orthorhombic Ni4TaB2 (#65) was studied in r²SCAN, where its R at λ = 450 nm equals 56 %, its R at λ = 550 nm equals 62 %, its R at λ = 633 nm equals 64 % and its R at λ = 650 nm equals 64 %.
Within r²SCAN, monoclinic Ag2CoLa4 (#12) is found to have a C46 of -1.2 GPa.
tetragonal Cu4Sr2GeSi3 (#115) was studied in r²SCAN, where its free-carrier plasma frequency equals 5.59 eV, its Fermi velocity vF (rms) equals 7.73 ×10⁵ m/s, its interconnect figure of merit ρλ equals 12.5 ×10⁻¹⁶ Ω m², its lowest Drude plasma frequency equals 4.53 eV, its ħω_p (max) equals 6.05 eV and its resistivity–mean free path product along the best axis equals 10.6 ×10⁻¹⁶ Ω m².
Within r²SCAN+rVV10, C4H18CaCl2O8 (C2/c) is found to have a nearest-neighbour bond length d(H–O) of 0.97 Å, a nearest-neighbour bond length d(H–C) of 1.09 Å, a nearest-neighbour bond length d(H–Cl) of 2.15 Å and a nearest-neighbour bond length d(Ca–O) of 2.37 Å.
Within r²SCAN, Lu2W3O12 (Pbcn) is found to have an energy above hull (E_hull) of 0.0 meV atom⁻¹, a cohesive energy of the solid of 6.75 eV/atom, a volumetric mass density of 5.29 g/cm³ and a ΔEf with SOC of -2.820 eV/atom.
tetragonal Pd3NbHf4 (#123) was studied in r²SCAN, where its volume per atom equals 19 A^3/atom.
monoclinic Mn2Ca3Si4O14 (#15) was studied in r²SCAN+U, where its average Ca Bader charge equals 1.66 e, its average Mn Bader charge equals 1.85 e, its average Si Bader charge equals 3.31 e and its average O Bader charge equals -1.57 e.
rhombohedral AuCo2Si4 (#166) was studied in r²SCAN, where its R at λ = 450 nm equals 39 %, its R at λ = 550 nm equals 43 %, its R at λ = 633 nm equals 56 % and its R at λ = 650 nm equals 56 %.